{"formula": "AlBPN", "sg": "R3m", "xc": "HSE06 hybrid DFT", "theoretical lowest direct bandgap [eV]": 2.55}
{"formula": "AlMoSiO5", "sg": "Pmc21", "xc": "r2SCAN meta-GGA", "crystallographic density Dx [g/cc]": 4.07, "ΔE vs. competing phases [meV/atom]": 93, "cohesive energy of the solid [eV per atom]": 6.18}
{"formula": "Zn2Ga3Ge5", "sg": "C2", "xc": "r2SCAN meta-GGA", "V/N [A^3/atom]": 20.7}
{"formula": "Ca2TiReO6", "sg": "P21/c", "xc": "r2SCAN meta-GGA", "shear modulus G [GPa]": 98, "Young's modulus [GPa]": 252}
{"formula": "Fe2VB4", "sg": "Immm", "xc": "r2SCAN meta-GGA", "shear modulus G [GPa]": 201, "Young's modulus [GPa]": 474}
{"formula": "V9Ti3MgO16", "sg": "R-3m", "xc": "r2SCAN+U", "heat of formation [eV per atom]": -2.58}
{"formula": "YMnC", "sg": "Pnma", "xc": "DFT (PBEsol)", "theoretical band gap Eg [eV]": 0.00}
{"formula": "CrAsS", "sg": "Pmn21", "xc": "r2SCAN meta-GGA", "V/N [A^3/atom]": 17.9}
{"formula": "AgCsI2", "sg": "Cmcm", "xc": "r2SCAN meta-GGA", "shear modulus G [GPa]": 6, "Young's modulus [GPa]": 16}
{"formula": "Co10Ge3Si3", "sg": "P-62m", "xc": "r2SCAN meta-GGA", "crystallographic density Dx [g/cc]": 8.03, "cohesive energy of the solid [eV per atom]": 4.67, "density of states at the Fermi level [per eV per atom]": 0.517}
{"formula": "HfSbSiSe6", "sg": "P21/c", "xc": "r2SCAN+rVV10", "heat of formation [eV per atom]": -0.74}
{"formula": "Nb4Gd3O3", "sg": "I4/mmm", "xc": "r2SCAN meta-GGA", "crystallographic density Dx [g/cc]": 9.09, "ΔE vs. competing phases [meV/atom]": 134, "cohesive energy of the solid [eV per atom]": 6.36, "density of states at the Fermi level [per eV per atom]": 0.65}
{"formula": "Bi3Sn2Sc", "sg": "R-3m", "xc": "r2SCAN+rVV10", "V/N [A^3/atom]": 30.2}
{"formula": "Ni2Fe2O9Te2", "sg": "P321", "xc": "r2SCAN+U+rVV10", "bulk modulus B [GPa]": 55}
{"formula": "Ir4Mn3Ge", "sg": "P-6m2", "xc": "r2SCAN meta-GGA", "heat of formation [eV per atom]": -0.26}
{"formula": "Ca3N2", "sg": "Pnma", "case": "non-spin-polarized", "measured": "Ca3N2 (γ, orthorhombic): density = 2.73 g/cm³ (theoretical density)", "xc": "r2SCAN meta-GGA", "crystallographic density Dx [g/cc]": 2.93, "cohesive energy of the solid [eV per atom]": 4.00}